Calculated properties

adsorbed AlHI$_2$ → adsorbed AlHI + adsorbed I on θ-CuAl$_2$(101) with Al/Cu termination by RPBE//rev-vdW-DF2 (remark: this method puts whole depositions too far uphill) => ΔE$_r$ (each adsorbed species calculated separately) -0.27 eV
Sn at the coincidence interface of Ru(0001) with Ti-terminated TiN(111), one solute atom per 1.01 nm², matched at 16:13 surface cells, rotated by 13.9°, TiN strained by 0.3% and 0.3% by GGA-PBEsol (remark: not checked against measurements; an idealized interface, with no sites tried inside the TiN) => min E$_{seg}$ vs. substitutional solute in bulk Ru (E$_{seg}$ < 0: segregation favored) -0.87 eV
reaction Ir(MeCp)(chd)* → Ir(cyclo[C(CH2)CHCHCHCH])(chd)* + H* on Ir(211) precovered with 7.7 O per nm², 1.82 nm² cell, chd: 1,3-cyclohexadiene by harmonic transition-state theory on RPBE//rev-vdW-DF2 (remark: an adsorbate's ring lies on the surface, and has nearly left its metal; an adsorbed state may be short-lived; may be too fast, as any rise to the separated fragments isn't counted; the reactant is unbound in this method, so this means little) => log10(k$_f$/s⁻¹) at 200 °C -3.5, log10(k$_f$/s⁻¹) at 300 °C -0.7, log10(k$_f$/s⁻¹) at 400 °C 1.3
Ge(100)-(2×1):H with one H per dimer atom, etch step (*Ge)2(*GeH)Ge• + CH3Cl(g) → (*Ge)2(*GeH)GeCl + CH3(g) (the dangling bond taking Cl from CH3Cl), lateral cell size: 1.28 nm² by r2SCAN+rVV10 => r(Ge–Cl) (newly formed bond, product) 2.19 angstrom
SiH$_3$CH$_3$(ads) → SiH$_2$CH$_3$(ads) + H(ads) on Si-terminated tetragonal WSi$_2$(112), CH$_3$-precovered at 4.8 nm⁻², periodic surface cell of 1.24 square nanometres by rev-vdW-DF2 (remark: this method missed its lab check on clean surfaces' barriers; the surface itself rearranges; the layer rearranges into a higher form than its reference, and a lower one may exist; the barrier may be too low, as DFT didn't follow the whole path; DFT didn't follow the whole path) => E$_{TS}$ − E$_{IS}$, with the adsorbed reactant as initial state 0.85 eV, E$_{TS}$ − E(separately adsorbed products) 1.19 eV, apparent activation energy relative to the gas-phase reactant 0.63 eV
(01-12) facet of InF$_3$, reaction In(CH3CN)* + CH3CN(g) → In(CH3CN)2* at a top In atom (originally bonded to 6 F), in-plane supercell area: 1.17 nm2 by RPBE//r2SCAN+rVV10 (remark: not checked against measurements; a state may be metastable) => reaction energy of ligand uptake 0.70 eV
ZrB2 (space group P6/mmm), O migration by the interstitial mechanism, in the slowest direction, along [001] by r2SCAN + harmonic transition-state theory (remark: not checked against measurements) => log10 of the diffusion coefficient in m²/s at 100 °C -22.3, log10 of the diffusion coefficient in m²/s at 400 °C -15.2, log10 of the diffusion coefficient in m²/s at 800 °C -12.0, activation energy for diffusion from the Arrhenius slope at 400 °C 1.18 eV, base-10 logarithm of the Arrhenius prefactor for diffusion in m²/s at 400 °C -6.4
wurtzite ZnO with Li on 4.17% of the cation sites and compensating vacancies on 2.08% of the O sites, stress-free, one quasi-random Zn46Li2O47 cell by LDA (remark: not checked against measurements) => static dielectric constant perpendicular to c at fixed strain 9.14, static relative permittivity ε$_r$ along c at constant strain 9.94
gas-phase dissociation NbF5(OMe2) → NbF4(OMe2) + F by B2GP-PLYP-D3(BJ)//ωB97X-D3(BJ) (remark: not checked against measurements) => 0 K bond dissociation energy 5.43 eV
decomposition of SiH$_4$* into SiH$_3$* and H* over Si-terminated C54 TiSi$_2$(111) with CH$_3$ preadsorbed at 10.3 × 10¹⁴ cm⁻², periodic surface cell of 1.36 square nanometres by rev-vdW-DF2 (remark: this method missed its lab check on clean surfaces' barriers; the surface itself rearranges; the layer has a lower arrangement that the search missed; may include a further rebuilding of the surface) => E$_{TS}$ − E$_{IS}$, with the adsorbed reactant as initial state 0.86 eV
Au (space group Fm-3m), S on Au's site at the intrinsic stacking fault on (111) by r2SCAN (VASP) => Q$_{Bader}$(S), site nearest the fault plane -0.3 e, distance from S on the site closest to the fault plane to its nearest Au neighbor 2.470 angstrom, S off-site displacement (site nearest the fault plane) 0.81 angstrom, Bader charge on S in the bulk-like region far from the fault -0.3 e, minimum S–Au distance far from the fault plane 2.510 angstrom, distance of the S atom from its ideal site in the bulk-like region far from the fault 0.61 angstrom
wurtzite AlN (space group P63mc), Co on Al's site, charge 0, spin 2, about Cs symmetry, nucleus: N with 3 Al at 1.88 to 1.91 Å and 1 Co at 1.93 Å, 1.93 Å from the atom with the most spin, mean of 3 alike by PBEsol on HSE06 geometries (remark: not a gapped ground state in this method) => ¹⁴N isotropic hyperfine coupling constant 4.41 MHz, ¹⁴N dipolar HFCC A$_{dip}$ (A∥ = A$_{iso}$ + 2A_dip) 1.37 MHz, ¹⁴N NQCC 0.69 MHz, site spin magnetisation (Voronoi-cell integration) 0.234 electrons
gaseous Te(hmds), name: (bis(trimethylsilyl)amido)tellurium by ωB97M-V//ωB97X-D3(BJ) (remark: not checked against measurements) => IE_ad 7.26 eV
pristine (-111) facet of m-HfO$_2$, Cl atom (bonded to Si, and to Hf of the surface; Cl-Si 2.15 Å, Cl-surface Hf 2.83 Å) of intact adsorbed Si2Cl6, at a coverage of 0.76/nm² by PBEsol ΔSCF on r2SCAN+rVV10 geometries (remark: its lab check passed, but had no case like this; at best metastable, as a reacted form is lower) => Cl 2p3/2 binding energy (referenced to the vacuum level of the adsorbate-free surface, calibrated to one measured line) 205.04 eV
the transition state of the gas-phase protolysis SiClI3 + HI → SiI4 + HCl, singlet path by ωB97X-D3(BJ) => imaginary-mode wavenumber (magnitude) 390 1/cm, sum of Hirshfeld charges on the atoms of the first reactant 0.04 e
a shorted capacitor of polar (Pca21) Hf0.5Zr0.5O2 (001) between Mo(110) electrodes, 8 cation planes thick, ordered alloy, bcc Mo strained to fit the film, abrupt single-domain model, polarization counted from cubic fluorite, with Pt in place of the metal of the electrode's first plane at its top interface, polarized toward the top interface by PBEsol on r2SCAN+rVV10 geometries (remark: not checked against measurements; an electrode reconstructed) => shift of the electron Schottky barrier at the upper interface relative to the unmodified interface 1.61 eV